Simulation summary

amorphous Zn51In49 oxide was studied in r2SCAN+rVV10 (remark: a learned potential made the glass), where its volumetric mass density equals 6.377 g/cm3, its elastic modulus equals 102 GPa, its average number of nearest neighbors per cation equals 4.87, its average nearest-neighbor bond length equals 2.081 Å and its energy of formation from the elements equals -1.66 eV atom⁻¹.
glassy Ge<sub>0.2</sub>As<sub>0.44</sub>Se<sub>0.36</sub> was studied in r2SCAN+rVV10 (remark: a learned potential made the glass), where its volumetric mass density equals 4.489 g/cm3, its elastic modulus equals 20.8 GPa, its average CN equals 2.85, its average nearest-neighbor bond length equals 2.444 Å and its energy of formation from the elements equals -0.0327 eV atom⁻¹.
Within r2SCAN+rVV10, glassy hafnium strontium oxynitride (Sr/(Hf+Sr) = 0.5, N/(N+O) = 0.38) (remark: a learned potential made the glass) is found to have a volumetric mass density of 6.820 g/cm3, an elastic modulus of 83.9 GPa, an average number of nearest neighbors per cation of 5.54, an average nearest-neighbor bond length of 2.355 Å and an energy of formation from the elements of -2.66 eV atom⁻¹.
glassy aluminum silicon barium oxynitride (Si/(Al+Si+Ba) = 0.35, Ba/(Al+Si+Ba) = 0.07, N/(N+O) = 0.4) was studied in r2SCAN+rVV10 (remark: a learned potential made the glass), where its volumetric mass density equals 3.270 g/cm3, its elastic modulus equals 153 GPa, its average number of nearest neighbors per cation equals 4.48, its average nearest-neighbor bond length equals 1.928 Å and its energy of formation from the elements equals -2.33 eV atom⁻¹.
glassy Si<sub>0.51</sub>B<sub>0.36</sub>Al<sub>0.13</sub>O<sub>1.76</sub> was studied in r2SCAN+rVV10 (remark: a learned potential made the glass), where its volumetric mass density equals 2.205 g/cm3, its elastic modulus equals 57.7 GPa, its average number of nearest neighbors per cation equals 3.67, its average nearest-neighbor bond length equals 1.565 Å and its energy of formation from the elements equals -2.84 eV atom⁻¹.
amorphous Al81Y19 oxynitride with 21% N was studied in r2SCAN+rVV10 (remark: a learned potential made the glass), where its volumetric mass density equals 3.565 g/cm3, its elastic modulus equals 153 GPa, its average number of nearest neighbors per cation equals 4.63, its average nearest-neighbor bond length equals 1.953 Å and its energy of formation from the elements equals -2.90 eV atom⁻¹.
Within r2SCAN+rVV10, glassy Zr<sub>0.34</sub>La<sub>0.32</sub>Hf<sub>0.23</sub>Al<sub>0.11</sub>O<sub>1.78</sub> (remark: a learned potential made the glass) is found to have a volumetric mass density of 6.390 g/cm3, an elastic modulus of 113 GPa, an average number of nearest neighbors per cation of 6.33, an average nearest-neighbor bond length of 2.231 Å and an energy of formation from the elements of -3.68 eV atom⁻¹.
glassy Zn<sub>0.36</sub>Ga<sub>0.25</sub>Si<sub>0.25</sub>Sn<sub>0.14</sub>O<sub>1.52</sub> was studied in r2SCAN+rVV10 (remark: a learned potential made the glass), where its volumetric mass density equals 4.724 g/cm3, its elastic modulus equals 93.7 GPa, its average number of nearest neighbors per cation equals 4.47, its average nearest-neighbor bond length equals 1.893 Å and its energy of formation from the elements equals -2.11 eV atom⁻¹.
Within a learned potential, glassy silicon strontium oxynitride (Sr/(Si+Sr) = 0.49, N/(N+O) = 0.17) is found to have a volumetric mass density of 3.648 g/cm3, an atomic density (N) of 66.48 atoms/nm³ and a coordination number averaged over all cations of 5.39.
glassy Pb<sub>0.25</sub>La<sub>0.07</sub>Te<sub>0.68</sub>O<sub>1.72</sub> was studied in r2SCAN+rVV10 (remark: a learned potential made the glass), where its volumetric mass density equals 6.259 g/cm3, its elastic modulus equals 35.8 GPa, its average number of nearest neighbors per cation equals 4.58, its average nearest-neighbor bond length equals 2.199 Å and its energy of formation from the elements equals -1.36 eV atom⁻¹.
Within r2SCAN+rVV10, glassy Sn<sub>0.4</sub>Ga<sub>0.23</sub>In<sub>0.19</sub>Zr<sub>0.18</sub>O<sub>1.79</sub> (remark: a learned potential made the glass) is found to have a volumetric mass density of 6.051 g/cm3, an elastic modulus of 126 GPa, an average number of nearest neighbors per cation of 5.62, an average nearest-neighbor bond length of 2.063 Å and an energy of formation from the elements of -2.17 eV atom⁻¹.
glassy Ge<sub>0.25</sub>As<sub>0.24</sub>Te<sub>0.51</sub> was studied in r2SCAN+rVV10 (remark: a learned potential made the glass), where its volumetric mass density equals 5.267 g/cm3, its elastic modulus equals 23.1 GPa, its average CN equals 2.77, its average nearest-neighbor bond length equals 2.613 Å and its energy of formation from the elements equals 0.0692 eV atom⁻¹.
Within r2SCAN+rVV10, glassy zirconium hafnium oxynitride (Hf/(Zr+Hf) = 0.35, N/(N+O) = 0.3) (remark: a learned potential made the glass) is found to have a volumetric mass density of 7.174 g/cm3, an elastic modulus of 154 GPa, an average number of nearest neighbors per cation of 6.24, an average nearest-neighbor bond length of 2.150 Å and an energy of formation from the elements of -3.04 eV atom⁻¹.
glassy hafnium lanthanum silicon oxynitride (La/(Hf+La+Si) = 0.39, Si/(Hf+La+Si) = 0.11, N/(N+O) = 0.47) was studied in r2SCAN+rVV10 (remark: a learned potential made the glass), where its volumetric mass density equals 7.638 g/cm3, its elastic modulus equals 112 GPa, its average number of nearest neighbors per cation equals 5.84, its average nearest-neighbor bond length equals 2.278 Å and its energy of formation from the elements equals -2.68 eV atom⁻¹.
glassy Zn<sub>0.4</sub>Al<sub>0.31</sub>Ga<sub>0.29</sub>O<sub>1.3</sub> was studied in r2SCAN+rVV10 (remark: a learned potential made the glass), where its volumetric mass density equals 4.546 g/cm3, its elastic modulus equals 108 GPa, its average number of nearest neighbors per cation equals 4.27, its average nearest-neighbor bond length equals 1.886 Å and its energy of formation from the elements equals -2.25 eV atom⁻¹.
amorphous Zr64Y36 oxynitride with 28% N was studied in r2SCAN+rVV10 (remark: a learned potential made the glass), where its volumetric mass density equals 5.334 g/cm3, its elastic modulus equals 136 GPa, its average number of nearest neighbors per cation equals 6.01, its average nearest-neighbor bond length equals 2.211 Å and its energy of formation from the elements equals -3.12 eV atom⁻¹.
Within r2SCAN+rVV10, glassy Ga<sub>0.6</sub>Ge<sub>0.2</sub>Sn<sub>0.2</sub>O<sub>1.7</sub> (remark: a learned potential made the glass) is found to have a volumetric mass density of 5.459 g/cm3, an elastic modulus of 111 GPa, an average number of nearest neighbors per cation of 4.88, an average nearest-neighbor bond length of 1.925 Å and an energy of formation from the elements of -1.88 eV atom⁻¹.
Within r2SCAN+rVV10, glassy zirconium silicon hafnium yttrium oxynitride (Si/(Zr+Si+Hf+Y) = 0.25, Hf/(Zr+Si+Hf+Y) = 0.23, Y/(Zr+Si+Hf+Y) = 0.22, N/(N+O) = 0.26) (remark: a learned potential made the glass) is found to have a volumetric mass density of 5.758 g/cm3, an elastic modulus of 121 GPa, an average number of nearest neighbors per cation of 5.64, an average nearest-neighbor bond length of 2.103 Å and an energy of formation from the elements of -3.00 eV atom⁻¹.
glassy Hf<sub>0.65</sub>Si<sub>0.18</sub>Zr<sub>0.17</sub>O<sub>2</sub> was studied in r2SCAN+rVV10 (remark: a learned potential made the glass), where its volumetric mass density equals 7.583 g/cm3, its elastic modulus equals 136 GPa, its average number of nearest neighbors per cation equals 5.97, its average nearest-neighbor bond length equals 2.056 Å and its energy of formation from the elements equals -3.56 eV atom⁻¹.
glassy Sn<sub>0.39</sub>In<sub>0.22</sub>Zn<sub>0.22</sub>Al<sub>0.17</sub>O<sub>1.58</sub> was studied in r2SCAN+rVV10 (remark: a learned potential made the glass), where its volumetric mass density equals 5.942 g/cm3, its elastic modulus equals 117 GPa, its average number of nearest neighbors per cation equals 5.26, its average nearest-neighbor bond length equals 2.033 Å and its energy of formation from the elements equals -1.96 eV atom⁻¹.
Within r2SCAN+rVV10, amorphous Sn55In45 oxide (remark: a learned potential made the glass) is found to have a volumetric mass density of 6.721 g/cm3, an elastic modulus of 124 GPa, an average number of nearest neighbors per cation of 5.88, an average nearest-neighbor bond length of 2.114 Å and an energy of formation from the elements of -1.77 eV atom⁻¹.
glassy Ta<sub>0.38</sub>Zr<sub>0.3</sub>Hf<sub>0.18</sub>Lu<sub>0.14</sub>O<sub>2.12</sub> was studied in r2SCAN+rVV10 (remark: a learned potential made the glass), where its volumetric mass density equals 7.681 g/cm3, its elastic modulus equals 117 GPa, its average number of nearest neighbors per cation equals 6.20, its average nearest-neighbor bond length equals 2.089 Å and its energy of formation from the elements equals -3.43 eV atom⁻¹.
Within r2SCAN+rVV10, glassy Sb<sub>0.15</sub>Te<sub>0.55</sub>S<sub>0.3</sub> (remark: a learned potential made the glass) is found to have a volumetric mass density of 5.049 g/cm3, an elastic modulus of 19.8 GPa, an average CN of 2.31, an average nearest-neighbor bond length of 2.652 Å and an energy of formation from the elements of 0.0183 eV atom⁻¹.
glassy In<sub>0.59</sub>Zn<sub>0.27</sub>Ga<sub>0.14</sub>O<sub>x</sub> was studied in r2SCAN+rVV10 (remark: a learned potential made the glass), where its volumetric mass density equals 6.419 g/cm3, its elastic modulus equals 103 GPa, its average number of nearest neighbors per cation equals 5.10, its average nearest-neighbor bond length equals 2.092 Å and its energy of formation from the elements equals -1.75 eV atom⁻¹.